First-principles data

ZrPd3Zn2 in P-3m1 | r²SCAN | states at the Fermi level per eV per atom of its element (Zr 4d): 1.08 | states at the Fermi level per eV per atom of its element (Pd 4d): 0.24 | states at the Fermi level per eV per atom of its element (Zn 3d): 0.008
Y2Bi in P4/nmm, No. 129 | r2SCAN+rVV10 | absorption of a small sphere in water (400 to 700 nm): 13 μm²/μm³ | absorption of a small sphere in water (700 to 1350 nm): 7.9 μm²/μm³
Ti3NiIr2Zn2Al in Amm2, No. 38 | r²SCAN | resistivity times mean free path along worst axis: 23.3 ×10⁻¹⁶ Ω m² | spin polarisation of current: 10 %
CdTeBr6 in C2/m | r2SCAN+SOC | r2SCAN gap with the coupling: 2.06 eV
MoPt2Si3 in Pmc21, No. 26 | r²SCAN | unscreened plasma energy of free electrons: 3.61 eV | least unscreened plasma energy over polarisations: 2.54 eV | lowest plasmon: 21.08 eV | sunlight absorbed by an opaque piece: 55 % | daylight through a 10 nm film: 27 % | width of hyperbolic range: 0.09 eV
LaPuH2I4 in P-6m2 | r2SCAN+rVV10 | mean Bader basin volume (La): 20.7 Å³ | mean Bader basin volume (Pu): 20.7 Å³ | mean Bader basin volume (H): 8.5 Å³ | mean Bader basin volume (I): 43.0 Å³
Ba3Ho2Cu2PtO10 in C2/m, No. 12 | r2SCAN+U | Neel temperature without 4f moments: 7.7 K | mean field temperature without 4f moments: 12 K | Curie Weiss temperature without 4f moments: -11 K | magnon bandwidth: 6.6 meV | fastest magnon speed: 4.1 km/s | slowest magnon speed: 1.7 km/s
BaSr4Pd in C2/m, No. 12 | r²SCAN | nearest neighbours (Pd–Pd): 2.81 Å | nearest neighbours (Sr–Pd): 3.04 Å | nearest neighbours (Ba–Sr): 4.22 Å
Sr5Mn2N6 in C2/c, No. 15 | r²SCAN | elastic constant (C44): 38.8 GPa | elastic constant (C55): 47.0 GPa | elastic constant (C66): 38.7 GPa | elastic constant (C15): -1.8 GPa | elastic constant (C25): -3.9 GPa | elastic constant (C35): -18.0 GPa
Sn5As4P in I4/mmm | r²SCAN | band centre from the Fermi level (filled shells, As 4p): -3.30 eV | electrons per atom (filled shells, P 3p): 3.7 | band centre from the Fermi level (filled shells, P 3p): -3.23 eV
ScTa5Ru6 in Cmmm, No. 65 | r²SCAN | site moments (Sc): -0.05 μB
Y6AgGa5 in Cmmm | r²SCAN | bulk modulus: 71 GPa